Computed values

amorphous HfO2 with 6.7 OH per nm², reaction O-H* + HfCl4 → O-HfCl3* + HCl at a full inhibitor layer of 1,2,4-triazole (bound by triazole + OH* → C2H2N3* + H2O; 4.2 per nm²), 1.19 nm² cell by rev-vdW-DF2//r2SCAN+rVV10 (remark: not checked against measurements; one patch of a glass that a learned potential made) → ΔE, separated reactants → separated products 1.10 eV